Simulation summary

Compound  Space group  Theory  ρλ product along the least favorable axis [×10⁻¹⁶ Ω m²]
tetragonal La$_{2}$MgIr$_{4}$Ge$_{3}$  P-4m2  r²SCAN  18.1